As2 Po3 [R-3m, no. 166] / rev-vdW-DF2 / volume 30.2 Å³/atom